First-principles data

* ZrOSe in P4/nmm: r²SCAN+rVV10 density ρ 6.06 g/cm^3, formation energy ΔEcp relative to the most competing phases 9 meV atom⁻¹, cohesive energy of the solid 6.52 eV/atom
* LiSbO3 in R-3: DFT-r2SCAN bulk modulus K 81 GPa
* MnPd6Bi in R-3m: DFT-r2SCAN (remark: the magnetic order is undecided) total magnetic moment per atom 0.61 Bohr magnetons per atom
* InNbTe2 in P-6m2: r²SCAN+rVV10 total magnetic moment per atom 0.00 Bohr magnetons per atom
* α-AgGaO2, (01-12)-oriented surface: r²SCAN+rVV10 semilocal ionisation potential IP = E_vac − EV 5.73 eV, electron affinity χ from a semilocal functional 4.57 eV
* Pd3Pb3Bi4 in Immm, no spin: r²SCAN+rVV10 formation energy -0.16 eV/atom
* CsZrTe2 in R-3m, (0001)-oriented surface: r²SCAN+rVV10 E_surf 0.44 J m⁻²
* KC2PO4N4H6 in Fdd2, (011)-oriented surface: DFT-r2SCAN E_surf 0.32 J m⁻²